Computed values

formula & symmetry & method & density ρ [g cm⁻³] & formation energy with respect to competing phases [meV atom⁻¹] & cohesive energy of the solid [eV per atom] & electronic DOS g(E$_F$) [per eV per atom] \\
\hline
hexagonal Nb$_2$Fe$_3$Ga & P6$_3$/mmc & r²SCAN & 8.45 & 6 & 5.13 & 0.98 \\